## Mg-In compound MgIn4 (P-3m1, no. 164)
r²SCAN+rVV10 results
density: 6.52 g/cm³
energy above competing phases: 38 meV/atom
cohesive energy: 2.51 eV/atom
states at Fermi level: 0.40 per eV per atom